HfO2: polar orthorhombic HfO2 with 3 Si and 1 H added, and 3 Hf removed, in charge state −1, structure 26fbf4; our DFT code (PBEsol); E_rel (start = 0) -1.27 eV
dolomite-type BaTi(BO3)2 [R-3, rhombohedral]; r²SCAN+rVV10; density 4.24 g cm⁻³; E_compound − E_competing phases 8 meV/atom; cohesive energy (E_coh) 6.78 eV per atom
GaAs with 10^19.72 beryllium dopant atoms per cubic centimetre, synthesized at 750 °C with the anion share set to 0.7; VASP (PBEsol with hybrid band edges); log10 of the hole concentration in cm⁻³ 19.72; log10 of the compensating charge density in e/cm³ 17.51; supersaturation of the dopant -0.168 eV
tetrarooseveltite (BiAsO4); r²SCAN+D4; magnetic moment per atom 0.00 μB/atom